Simulation summary

1. Hf2GeSiO8 (Pm): PBE volume 11 Å³ per atom
2. hexagonal AgCo(11-20) surface (P-6m2), d_slab = 6.7 Å: PBEsol surface energy 1.3 J/m²
3. tetragonal AlIn₂As₃(100) surface (I-4m2), d_slab = 10.5 Å: PET-OMAD-S (machine-learned potential) surface energy 0.6 J/m²
4. monoclinic Al₂PAs (Cm), Ge-for-As substitution (site 2 of 2), 1 out of 12: PBE substitution energy 2.0 eV
5. hexagonal Li₃P (P6₃/mmc): PBEsol lattice constant a 4.229 Å, lattice constant c 7.556 Å, density 1.470 g/cm³, mean distance to the nearest neighbour 2.475 Å, shortest distance between two atoms 2.442 Å [experimental value: a = 4.273, c = 7.594 Å (Na3As type), density = 1.43 g/cm³ (Na3As type, 298 K)]
6. trigonal Sn₂AgPd₂(11-20) surface (P3m1), d_slab = 4.4 Å: PBEsol work function 4.6 eV
7. alpha-HgI₂, 2D form, 3-layer: PET-OMat-S+D3(BJ) (machine-learned potential) cleavage energy 0.2 J/m²
8. monoclinic GaInScN₃(100) surface (P2₁/m), d_slab = 16.7 Å: PBE mean distance to the nearest neighbour 2.141 Å, distance between the film's outermost nuclei 15.59 Å, shortest distance between two atoms 1.942 Å
9. BiSbSeTe2 (R3m): PET-MAD-S 1.6+D3(BJ) (machine-learned potential) lowest optical phonon at the zone centre (negative if imaginary) 40.14 cm⁻¹
10. monoclinic GaIn₂AlSc₂N₆ (C2): PBE hole mass (harmonic mean over directions) 0.499 m_e
11. CuPt-ordered GaInP₂(11-20) surface (R3m), d_slab = 6.1 Å: PBEsol+D3(BJ) ionization potential 5.4 eV
12. trigonal ZnCd₂S₂Se (P3m1), Au-for-Zn substitution, 1 out of 4: PBE lattice constant a 4.139 Å, lattice constant c 10.27 Å, mean distance from the doped site to its 4 nearest neighbours 2.558 Å, change in volume per atom 0.583 %
13. V3Co2NiSi3 (P3m1), Zn substituting for Ni, 1 in 4: r2SCAN (remark: doubtful: it includes the strain energy of another functional's geometry) substitution energy 2.0 eV
14. BaZnOS (Cmcm), (100) surface, 3.9 Å film: PBEsol electron affinity 2.2 eV
15. tetragonal SnMg₂SiN₄ (I-4): PET-OMAD-S (machine-learned potential) (remark: without LO-TO splitting) top optical phonon 757 cm⁻¹
16. monoclinic Cu₂SrN₂ (P2/m): MACE-MPA-0 (machine-learned potential) shear modulus (Hill average) 39.47 GPa, Young's modulus (Hill average) 101.2 GPa
17. tetragonal SnTiSr₂O₆ (P4mm): RPBE computed band gap 3.2 eV
18. trigonal InGaSb₂ (P3m1), neutral antisite In on the Ga sublattice, 36-atom supercell, referenced to the pure elements: PET-OMat-S (machine-learned potential) defect formation energy 0.0 eV
19. WMoSi4 (P2), Nb substituting for W (site 2 of 2), 1 in 6: PBE (remark: doubtful: it includes the strain energy of another functional's geometry) substitution energy -1.0 eV
20. rhombohedral Li₆SbBi (R-3m), Zn-for-Li substitution (next to 1 Bi, 10 Li and 3 Sb), -0.5% biaxial strain in the (0001) plane (cubic {111}), 1 in 24 substituted: PBEsol lattice constant a 4.621 Å, lattice constant c 22.86 Å, mean distance from the doped site to its 14 nearest neighbours 3.013 Å, change in volume per atom 0.466 %
21. Sn2Si7Ge (Cm): r2SCAN mean distance from Ge to its 4 nearest neighbours 2.426 Å, mean distance from Si to its 4 nearest neighbours 2.439 Å
22. GeSi11 (P-4m2), B substituting for Si (site 4 of 6), 9.09% B: PBEsol computed gap between filled and empty levels 0.000 eV
23. trigonal In₂AsSb (P3m1): PBEsol volume 31 Å³ per atom
24. trigonal SnHf₃S₈ (P-3m1): PBE+D3(BJ) lattice constant a 3.621 Å, lattice constant c 23.10 Å